First-principles data

| Formula | Symmetry | Functional | Result |
|---|---|---|---|
| RbNaMgSb | P4/nmm | r2SCAN, for the best-conducting or the mean polarisation | threshold energy for interband transitions to give ε″ = 1 (most conductive or averaged polarisation) 1.71 eV; lowest plasmon energy for the electric field along the most conductive direction or averaged over directions 1.12 eV |
| Al2La3O7 | No. 139 | r2SCAN+rVV10, for the best-conducting or the mean polarisation | threshold energy for interband transitions to give ε″ = 1 (most conductive or averaged polarisation) 0.86 eV; lowest plasmon energy for the electric field along the most conductive direction or averaged over directions 0.80 eV |
| BaSeF | No. 12 | r2SCAN, for the best-conducting or the mean polarisation | threshold energy for interband transitions to give ε″ = 1 (most conductive or averaged polarisation) 0.49 eV; lowest plasmon energy for the electric field along the most conductive direction or averaged over directions 1.76 eV |
| Au3Cs | No. 166 | r2SCAN, for the best-conducting or the mean polarisation | threshold energy for interband transitions to give ε″ = 1 (most conductive or averaged polarisation) 1.48 eV |
| NdSr3O4 | No. 221 | r2SCAN, for the best-conducting or the mean polarisation | threshold energy for interband transitions to give ε″ = 1 (most conductive or averaged polarisation) 1.41 eV; lowest plasmon energy for the electric field along the most conductive direction or averaged over directions 2.16 eV |
| SrGeSi4 | No. 164 | r2SCAN, for the best-conducting or the mean polarisation | threshold energy for interband transitions to give ε″ = 1 (most conductive or averaged polarisation) 1.24 eV |
| BiPbBa2O6 | No. 148 | r2SCAN+rVV10, for the best-conducting or the mean polarisation | threshold energy for interband transitions to give ε″ = 1 (most conductive or averaged polarisation) 0.57 eV; lowest plasmon energy for the electric field along the most conductive direction or averaged over directions 1.58 eV |
| Bi6Ba5O18 | No. 146 | r2SCAN, for the best-conducting or the mean polarisation | threshold energy for interband transitions to give ε″ = 1 (most conductive or averaged polarisation) 0.73 eV |
| Ga9Zn3O16 | No. 115 | r2SCAN, for the best-conducting or the mean polarisation | threshold energy for interband transitions to give ε″ = 1 (most conductive or averaged polarisation) 5.57 eV; lowest plasmon energy for the electric field along the most conductive direction or averaged over directions 1.43 eV |
| CaLiO | No. 129 | r2SCAN, for the best-conducting or the mean polarisation | threshold energy for interband transitions to give ε″ = 1 (most conductive or averaged polarisation) 2.58 eV; lowest plasmon energy for the electric field along the most conductive direction or averaged over directions 2.07 eV |
| ZnB4N4 | No. 164 | r2SCAN, for the best-conducting or the mean polarisation | threshold energy for interband transitions to give ε″ = 1 (most conductive or averaged polarisation) 0.38 eV; lowest plasmon energy for the electric field along the most conductive direction or averaged over directions 1.61 eV |
| Hf6MgN8 | No. 225 | r2SCAN, for the best-conducting or the mean polarisation | threshold energy for interband transitions to give ε″ = 1 (most conductive or averaged polarisation) 2.63 eV; lowest plasmon energy for the electric field along the most conductive direction or averaged over directions 1.85 eV |
| HfSc2LiO2N2 | No. 166 | r2SCAN+rVV10, for the best-conducting or the mean polarisation | threshold energy for interband transitions to give ε″ = 1 (most conductive or averaged polarisation) 1.51 eV; lowest plasmon energy for the electric field along the most conductive direction or averaged over directions 2.29 eV |
| CrNa2O2 | No. 164 | r2SCAN, for the best-conducting or the mean polarisation | threshold energy for interband transitions to give ε″ = 1 (most conductive or averaged polarisation) 0.60 eV; lowest plasmon energy for the electric field along the most conductive direction or averaged over directions 2.25 eV |
| Rb3Cs8O4 | No. 164 | r2SCAN, for the best-conducting or the mean polarisation | threshold energy for interband transitions to give ε″ = 1 (most conductive or averaged polarisation) 0.45 eV; lowest plasmon energy for the electric field along the most conductive direction or averaged over directions 1.25 eV |
| LaBaC4 | No. 141 | r2SCAN, for the best-conducting or the mean polarisation | threshold energy for interband transitions to give ε″ = 1 (most conductive or averaged polarisation) 0.33 eV; lowest plasmon energy for the electric field along the most conductive direction or averaged over directions 1.75 eV |
| SnIn3O6 | No. 146 | r2SCAN, for the best-conducting or the mean polarisation | threshold energy for interband transitions to give ε″ = 1 (most conductive or averaged polarisation) 4.87 eV; lowest plasmon energy for the electric field along the most conductive direction or averaged over directions 1.80 eV |
| AgPbO2 | R-3m | r2SCAN, for the best-conducting or the mean polarisation | threshold energy for interband transitions to give ε″ = 1 (most conductive or averaged polarisation) 1.56 eV; lowest plasmon energy for the electric field along the most conductive direction or averaged over directions 1.01 eV |
| W2YO6 | No. 26 | r2SCAN, for the best-conducting or the mean polarisation | threshold energy for interband transitions to give ε″ = 1 (most conductive or averaged polarisation) 0.34 eV |
| 3R-TaS2 | R3m | r2SCAN, for the best-conducting or the mean polarisation | threshold energy for interband transitions to give ε″ = 1 (most conductive or averaged polarisation) 1.95 eV; lowest plasmon energy for the electric field along the most conductive direction or averaged over directions 1.17 eV |
| CaGaN | P4/nmm | r2SCAN, for the best-conducting or the mean polarisation | threshold energy for interband transitions to give ε″ = 1 (most conductive or averaged polarisation) 0.51 eV |
| Cu2La3O6 | No. 139 | r2SCAN, for the best-conducting or the mean polarisation | threshold energy for interband transitions to give ε″ = 1 (most conductive or averaged polarisation) 2.30 eV; lowest plasmon energy for the electric field along the most conductive direction or averaged over directions 1.47 eV |
| SnIn5O8 | No. 216 | r2SCAN+rVV10, for the best-conducting or the mean polarisation | threshold energy for interband transitions to give ε″ = 1 (most conductive or averaged polarisation) 1.05 eV; lowest plasmon energy for the electric field along the most conductive direction or averaged over directions 0.67 eV |
| Ta3SrO8 | No. 38 | r2SCAN, for the best-conducting or the mean polarisation | threshold energy for interband transitions to give ε″ = 1 (most conductive or averaged polarisation) 4.16 eV; lowest plasmon energy for the electric field along the most conductive direction or averaged over directions 1.87 eV |
| Bi3CaO7 | No. 62 | r2SCAN, for the best-conducting or the mean polarisation | threshold energy for interband transitions to give ε″ = 1 (most conductive or averaged polarisation) 1.22 eV; lowest plasmon energy for the electric field along the most conductive direction or averaged over directions 0.85 eV |
| Tb2PBr2 | No. 164 | r2SCAN, for the best-conducting or the mean polarisation | threshold energy for interband transitions to give ε″ = 1 (most conductive or averaged polarisation) 2.47 eV; lowest plasmon energy for the electric field along the most conductive direction or averaged over directions 1.72 eV |
| SnBa2SbO6 | No. 225 | r2SCAN, for the best-conducting or the mean polarisation | threshold energy for interband transitions to give ε″ = 1 (most conductive or averaged polarisation) 0.63 eV; lowest plasmon energy for the electric field along the most conductive direction or averaged over directions 1.88 eV |
| Ca2LuS3 | P-3m1 | r2SCAN, for the best-conducting or the mean polarisation | threshold energy for interband transitions to give ε″ = 1 (most conductive or averaged polarisation) 0.82 eV; lowest plasmon energy for the electric field along the most conductive direction or averaged over directions 1.94 eV |